| Crystal | Space group | Case | Theory | Remark | Result |
|---|---|---|---|---|---|
| Zr2Sn3Se10 | No. 12 | two-dimensional (2D) nanosheet, 1 layer | r2SCAN+D3(BJ) | - | conduction band minimum below the vacuum level 5.28 eV |
| GaAl3BAs5 | No. 160 | (11-20) facet, 7.8 Å film | r2SCAN+D4 | - | ionization potential (IP) 5.39 eV |
| Cs2ZnSi | Cmcm | (010) surface, 7.8 Å film | GGA-PBEsol | - | surface energy σ 0.28 J m⁻² |
| β1-trinickel silicide | - | (311) facet, 6.3 Å film | GGA-PBEsol | - | workfunction 4.84 eV |
| molybdenum hemicarbide (Mo2C) | No. 162 | silver on the molybdenum site, 1 in 18 | r²SCAN | - | average DOS within approximately ±0.4 eV of the Fermi level 0.555 states/eV per atom |
| Fe3Al2Ge | No. 194 | ruthenium on the iron site, 1 in 18 | r²SCAN | - | average DOS within approximately ±0.4 eV of the Fermi level 0.471 states/eV per atom; near-E_F spin polarization -21.21 %; total magnetization of the cell 32.73 Bohr magnetons; maximum spin magnetic moment on a single atom 2.174 Bohr magnetons |
| Pt4Ag2SeS5 | Cm | - | TPSS | doubtful: the gap is so narrow that the bands may be inverted | electron band mass 0.22 m0 |
| Ag2HgSnS2Se2 | No. 1 | - | HSE06 | - | average volume per atom 26.5 A^3/atom |
| RhPt3In | No. 63 | (001) facet, 3.9 Å film | HSE12 | - | calculated electronic band gap 0.00 eV |
| TaMo3Se6Te2 | P1 | - | HISS | - | average DOS within approximately ±0.4 eV of the Fermi level 0.277 states/eV per atom |
| LaRhPdSi2 | No. 119 | - | AM05 | doubtful: it includes the strain energy of another functional's geometry | heat of formation -0.99 eV per atom |
| CoNiZnGe | F-43m | (110) surface, 6.0 Å film | HSE06 | - | calculated electronic band gap 0.00 eV |
| KBr3 | R-3m | neutral Br vacancy (2-fold site), 32-atom cell | r²SCAN | - | average nearest-neighbor outward relaxation at the defect site -0.031 Å; largest displacement magnitude among host-lattice atoms 0.104 Å |
| BeHgZn2S4 | No. 160 | (11-20) facet, 7.5 Å film | vdW-DF2 | - | conduction band minimum below the vacuum level 4.52 eV |
| LaCN2F | - | (110) thin film, about 13 Å thick (on the ordered crystal's own axes), with Cl for the outermost F | vdW-DF3-opt2 | - | ionization potential (IP) 6.41 eV |
| KLiCu2Cl4 | No. 23 | (001) facet, 16.0 Å film | r²SCAN | - | conduction band minimum below the vacuum level 2.71 eV |
| Mg2LaZn2 | No. 139 | (100) facet, 4.3 Å film | r²SCAN | - | surface energy σ 0.98 J m⁻² |
| Sc4Ru3Co | No. 139 | neutral carbon interstitial defect, 32-atom cell | HSE06 | doubtful | average DOS within approximately ±0.4 eV of the Fermi level 0.437 states/eV per atom |
| Ni2ZnAl2 | P-3m1 | (0001) surface, 4.9 Å film | HSE06 | - | calculated electronic band gap 0.00 eV |
| TaTe3 | No. 11 | neutral vacancy on the tellurium sublattice (site 5 of 6), 32-atom cell | HSE06+D3(BJ) | doubtful: the moment doesn't fit the electron count, so bands are partly filled on this k-mesh | calculated electronic gap between occupied and empty levels 0.000 eV; total magnetization of the cell 1 Bohr magnetons; maximum spin magnetic moment on a single atom 0.268 Bohr magnetons |
| CoPt5Ni4 | P4/mmm | (110) surface, 3.8 Å film | GGA-PBEsol | - | surface energy σ 2.47 J m⁻² |
| Mg2CdO3 | No. 9 | (010) facet, 10.1 Å film | r²SCAN | - | ionization potential (IP) 5.65 eV |
| Ta3B2 | No. 127 | titanium on the tantalum site (12-fold site), 1 in 18 | GGA-PBEsol | - | energy of substitution -0.12 eV |
| Fe2CoPdNi2 | - | (100) thin film, about 11 Å thick (on the ordered crystal's own axes), with Ir for the outermost Ni | HSE06 | - | calculated electronic band gap 0.00 eV |